Simulation summary

Compound  Space group  Case  Functional  Result
GaIn2LuO6  P-6m2, hexagonal  -  GGA-PBE  lowest optical phonon at the zone centre (negative if imaginary) 56.76 cm⁻¹; mean electronic relative permittivity 4.638; long-wavelength refractive index (mean over directions) 2.154
Cd4HgS5  Imm2, orthorhombic  +1% equibiaxial strain in (001)  GGA-PBEsol  lowest optical phonon at the zone centre (negative if imaginary) 29.43 cm⁻¹
In3GaAs4  R3m  -0.8% biaxial strain in the (0001) plane  MACE-MPA-0 (machine-learned potential)  lowest optical phonon at the zone centre (negative if imaginary) 35.61 cm⁻¹
AlIn2N4Y  Pm, monoclinic  -  GGA-PBEsol  lowest optical phonon at the zone centre (negative if imaginary) 83.23 cm⁻¹